DFT results

| Compound | Symmetry | Theory | Electron count per formula unit in the interstitial region |
|---|---|---|---|
| Y2Mg3Pd2 | C2/m | DFT (r2SCAN) | 0.18 |